Simulation summary

Q: What does HSE06 ΔSCF give for an O atom (bonded to 1 Si at 1.71 Å and 2 Al at 1.84 to 2.07 Å; 4.3 Å from the defect's centre; 0.9 Å into the amorphous Al2O3 from the interface) at an O vacancy (charge +2; 0.5 Å into the amorphous SiO2 from the interface) in a stack of Al<sub>2</sub>O<sub>3</sub> on SiO<sub>2</sub> (both amorphous) (remark: atoms' shifts narrowly missed their lab check; one small model of the interface)?
A: The core-level shift (CLS) of O 1s from its mean binding energy inside the pristine (defect-free) amorphous Al<sub>2</sub>O<sub>3</sub> is 2.21 eV.

Task: estimate the r2SCAN ΔSCF result for an O atom (neighbours Ga at 1.89 Å (which has 4 O), In at 2.29 Å (5 O), In at 2.34 Å (5 O), In at 2.36 Å (6 O)) in amorphous In-Ga oxide (In:Ga = 3:1) (defect-free, quenched sample 2) (remark: not checked against measurements; a learned potential made the glass).
Answer: O 1s XPS binding energy shift vs. the mean over O atoms in the defect-free film 0.04 eV

Task: estimate the LAK ΔSCF on r2SCAN geometries result for an O atom (of a hydroxyl; neighbours Ga at 1.89 Å (which has 4 O), Ga at 1.95 Å (5 O); H at 0.974 Å; 0.97 Å from the defect) at interstitial H (charge -1; as a hydroxyl; nearest metals Ga at 2.5 Å, Ga at 2.5 Å, Ga at 2.6 Å, Ga at 2.7 Å and Ga at 2.7 Å) in a-Ga<sub>2</sub>O<sub>3</sub> (remark: a learned potential made the glass; metals trap two of the electrons, and in HSE06 such forms are almost never as stable as charge +1; includes a lasting rearrangement of the glass; without the cell's charged background, about 0.2 eV higher per unit of positive charge).
Answer: O 1s XPS binding energy shift vs. the mean over O atoms in the defect-free film 2.06 eV

Task: estimate the HSE06 ΔSCF on r2SCAN geometries result for an O atom (neighbours Ga at 1.86 Å (which has 4 O), Zn at 1.99 Å (4 O), Zn at 1.99 Å (4 O), In at 2.24 Å (6 O)) in amorphous In-Ga-Zn-O (In:Ga:Zn = 5:1:6) (melt-quench model no. 3, without defects) (remark: not checked against measurements; a learned potential made the glass).
Answer: O 1s XPS binding energy shift vs. the mean over O atoms in the defect-free film 0.27 eV